Computed values

We ran r²SCAN on tetragonal Ta4GeB (P4/mcc) and found that its density ρ is 14.77 g/cm³, its energy relative to the most stable decomposition products is 25 meV/atom, its atomization energy per atom is 7.51 eV per atom and its DOS at EF is 0.35 per eV per atom.